DFT results

Q: What does optB88-vdW give for AgTe2S (Cm) (remark: doubtful: it includes the strain energy of another functional's geometry)?
A: The formation energy is 0.03 eV per atom.

Task: estimate the M06-SX result for RbKZn2P2 (P-3m1).
Answer: calculated smallest direct gap 1.394 eV

Q: What does TM give for InMnSn (P4/nmm)?
A: The density of states within about 0.2 eV of the Fermi level is 0.588 states/eV per atom and the largest spin moment on one atom is 3.464 μB.

Task: estimate the WC result for TaPt3 (Pm-3m) (on the lattice of TaRu3).
Answer: density of states within about 0.2 eV of the Fermi level 1.163 states/eV per atom and mean Fermi velocity 2.800 10⁵ m/s

Q: What does GGA-PBEsol give for KHBr2 (R-3m)?
A: The mean electron effective mass is 0.43 electron masses.

Q: What does optB88-vdW give for Mn3Rh (Pm-3m) (+2.25% (001) biaxial strain)?
A: The density of states within about 0.2 eV of the Fermi level is 1.533 states/eV per atom, the mean Fermi velocity is 3.258 10⁵ m/s, the spin polarisation near the Fermi level is 13.42 %, the largest spin moment on one atom is 0.529 μB, the energy relative to the unstrained cell is 10.42 meV/atom and the mean in-plane stress, positive in tension is 7.451 GPa.
In the lab, unstrained Mn3Rh (cubic, Pm-3m) shows an ordered moment of 3.5 μB (for Mn, 4.2 K).

Task: estimate the r2SCAN meta-GGA result for La2Se2HF (P-6m2).
Answer: volume 20.6 Å³ per atom

Task: estimate the evGW@r²SCAN result for ScAlB2N4 (Pm).
Answer: calculated smallest direct gap 4.172 eV

Q: What does HSE03 give for Nb2CSi (Imm2) (constrained to the W2CSi lattice) (remark: doubtful: the cells may differ in a second way, such as a distortion that only some of them made, so their differences needn't come from the stated change)?
A: The density of states within about 0.2 eV of the Fermi level is 0.328 states/eV per atom and the mean Fermi velocity is 3.932 10⁵ m/s.

Task: estimate the r2SCAN meta-GGA result for InBr2I (P6_3/mmc).
Answer: density 3.486 g/cm³, mean distance to the nearest neighbour 2.876 Å and mean distance from the In site to its 6 nearest neighbours 3.315 Å

Q: What does HSE06 hybrid DFT give for Ba2CdGa2O6 (C2/m) (remark: doubtful)?
A: The hole mass (harmonic mean over directions) is 1.261 m_e.

Task: estimate the r2SCAN meta-GGA result for ordered SrS0.5Te0.5 (R-3m).
Answer: density 4.291 g/cm³, mean distance to the nearest neighbour 3.141 Å, lattice constant a 4.495 Å, lattice constant c 22.22 Å and mean distance from the Sr site to its 6 nearest neighbours 3.191 Å